Computed values

KNaTeBr6 (space group P312)
functional: r2SCAN+rVV10 shifted to the HSE06 gap
refractive index at 589 nm (across c): 2.27
refractive index at 589 nm (along c): 2.26

calcium protactinium chloride CaPaCl6 (space group No. 12)
functional: r2SCAN+rVV10 shifted to the HSE06 gap
refractive index at 589 nm (along b): 1.70
refractive index at 589 nm (at 35° from c): 1.73
refractive index at 589 nm (at 50° from a): 1.75